1. Sb in place of one Ti atom in the top plane of the Si/Ti-terminated C54-TiSi2(131) surface, axes a < b < c: rev-vdW-DF2 (remark: this method missed its lab check on pure metals; metastable, as the impurity lies lower away from the site) substitution energy (Sb taken from gaseous SbH3 minus 3/2 H2, Ti returned to solid Ti) -0.28 eV, segregation energy (from the like site 4.6 Å deep, negative if this site is favored) -3.35 eV